Simulation summary

[r2SCAN on r2SCAN+rVV10 geometries] freestanding anatase-phase (I41/amd) TiO2 nanosheet with (112) faces and 6 cation layers, with 1 × (3 O replaced by 2 N) on each face per 29 Å² cell (remark: not checked against measurements; these methods wrongly put other TiO2 phases below rutile): energy relative to the bulk rutile (P42/mnm) phase and free NH3 and H2O at 0 K = 1106.8 meV per cation, excess energy of the underlying bulk polymorph over bulk rutile (P42/mnm) = -42.5 meV per cation